DFT results

[PBEsol ΔSCF on r²SCAN+rVV10 geometries] adsorbate-free Rh (111) facet, C atom (in C6H18N3Si; bonded to 3 H and N; C-N 1.47 Å; one of 5 alike) of reacted SiH(NMe2)3 (split into C6H18N3Si (on Rh) and H (on Rh)), surface coverage 1.01 nm⁻² (remark: its lab check passed, but had no case like this; other products may be lower): core-level C 1s binding energy (from the Fermi level, calibrated to one measured line) = 285.38 eV
[r²SCAN ΔSCF on r²SCAN+rVV10 geometries] bare Ir(111), C atom (bonded to 3 H and Al, and to Ir of the surface) of intact adsorbed AlMeCl2, coverage 0.98 per nm² (remark: its lab check passed, but had no case like this): core-level C 1s binding energy (from the Fermi level, calibrated to one measured line) = 283.56 eV
[PBEsol ΔSCF on r²SCAN+rVV10 geometries] clean RuAl(110) slab, C atom (in C14H17Ru; bonded to H and 2 C, and to Ru of the surface) of reacted Ru(EtCp)2 (split into C14H17Ru (on Al and Ru) and H (on Ru)), surface coverage 1.00 nm⁻² (remark: its lab check passed, but had no case like this; other products may be lower): core-level C 1s binding energy (from the Fermi level, calibrated to one measured line) = 283.96 eV
[r²SCAN ΔSCF on r²SCAN+rVV10 geometries] pristine C54 TiSi₂(001), C atom (bonded to H and 2 C, and to Ti of the surface; one of 3 alike) of intact adsorbed Pt(MeCp)Me3, surface coverage 0.64 nm⁻² (remark: its lab check passed, but had no case like this; the thin slab distorts; the surface is metastable, as it has a lower form; partly dissociated, with a bond stretched by over 18%; at best metastable, as a reacted form is lower): core-level C 1s binding energy (from the Fermi level, calibrated to one measured line) = 284.41 eV